DFT results

perovskite BaZrO3 with 1 Mg for Zr and 1 O vacancy in 8 formula units, lowest arrangement found, stress-free, space group P4mm by r²SCAN+rVV10 (remark: not checked against measurements; its symmetry isn't settled) → average Ba–ligand bond length 2.946 angstrom, minimum Ba bond distance d<sub>min</sub> 2.865 angstrom, effective coordination number of Ba 11.3, maximum displacement d<sub>max</sub> of Ba from its ideal site 0.11 angstrom, average Zr–ligand bond length 2.087 angstrom, minimum Zr bond distance d<sub>min</sub> 1.905 angstrom
perovskite BaTiO<sub>3</sub> with 4 K for Ba and 4 Ta for Ti per 8 formula units, one quasi-random supercell, relaxed to zero stress, SG Cc by r²SCAN+rVV10 (remark: not checked against measurements) → average Ba–ligand bond length 2.816 angstrom, minimum Ba bond distance d<sub>min</sub> 2.712 angstrom, effective coordination number of Ba 11.8, maximum displacement d<sub>max</sub> of Ba from its ideal site 0.12 angstrom, average K–ligand bond length 2.839 angstrom, minimum K bond distance d<sub>min</sub> 2.774 angstrom
periodic (001) heterostructure of alternating BaTiO<sub>3</sub> and BaSnO<sub>3</sub> perovskite layers, alternating 3 and 1 cation layers, stress-free, Amm2 symmetry by r²SCAN+rVV10 (remark: not checked against measurements) → average Ba–ligand bond length 2.853 angstrom, minimum Ba bond distance d<sub>min</sub> 2.771 angstrom, effective coordination number of Ba 11.9, maximum displacement d<sub>max</sub> of Ba from its ideal site 0.11 angstrom, average Ti–ligand bond length 1.941 angstrom, minimum Ti bond distance d<sub>min</sub> 1.852 angstrom
perovskite BaTiO3 with 1 Ca for Ba and 1 Hf for Ti in 8 formula units, one quasi-random cell, stress-free, space group R3m by r²SCAN+rVV10 (remark: not checked against measurements) → average Ba–ligand bond length 2.840 angstrom, minimum Ba bond distance d<sub>min</sub> 2.751 angstrom, effective coordination number of Ba 11.9, maximum displacement d<sub>max</sub> of Ba from its ideal site 0.11 angstrom, average Ca–ligand bond length 2.669 angstrom, minimum Ca bond distance d<sub>min</sub> 2.475 angstrom